DFT results

| Crystal | Method | Remark | Shortest Si-Si bond length at the adsorbate/surface interface [Å] | Minimum bond length from adsorbed-species bromine to surface molybdenum [Å] | Minimum bond length from adsorbed-species bromine to surface silicon [Å] | Internal Cl-Si bond length of the adsorbate [Å] | Longest silicon-bromine bond length in the adsorbate [Å] |
|---|---|---|---|---|---|---|---|
| surface-bound SiBr2Cl on (10-11)-oriented hexagonal MoSi2 with silicon termination | rev-vdW-DF2 | the surface itself rearranges | 2.36 | 2.81 | 2.81 | 2.07 | 2.44 |